Calculated properties

Formula & System & Theory & Remark & Result \\
\hline
amorphous InGaZnO4 of low density (4.75 g/cm³) & O atom (bonded to 2 In and 1 Ga; 3.62 Å from the defect) at interstitial H (charge -1; as a hydroxyl; nearest metals Zn at 2.4 Å, In at 2.7 Å, In at 2.8 Å, Zn at 2.9 Å and In at 2.9 Å) & r2SCAN meta-GGA & such values missed their lab check; a learned potential made the glass; metals trap two of the electrons, and in HSE06 such forms are almost never as stable as charge +1; includes a lasting rearrangement of the glass & C_Q(¹⁷O) 4.76 MHz; asymmetry η$_Q$ of the quadrupole coupling tensor 0.58 \\
amorphous In-Ga-Zn oxide (In:Ga:Zn = 4:2:3) & O atom (bonded to 2 In and 1 Ga; 2.62 Å from the defect) at an O vacancy holding two H (charge +2; as one H on metal and a hydroxyl; the missing O was bonded to 1 In, 1 Ga and 2 Zn; nearest metals Ga at 1.8 Å, Zn at 2.1 Å, In at 2.5 Å, Zn at 2.9 Å and Zn at 3.5 Å) & HSE06 on r2SCAN geometries & such values missed their lab check; a learned potential made the glass & C_Q(¹⁷O) -4.43 MHz \\
a-In–Ga–Zn–O with cation ratio In:Ga:Zn = 2:1:1 & O atom (bonded to 3 In; 3.68 Å from the defect) at interstitial H (charge +1; as a hydroxyl; nearest metals Ga at 2.5 Å, In at 2.6 Å, In at 2.6 Å, Zn at 2.8 Å and In at 2.9 Å) & HSE06 on r2SCAN geometries & such values missed their lab check; a learned potential made the glass; the sign means little, as η is near 1 & C_Q(¹⁷O) -2.01 MHz \\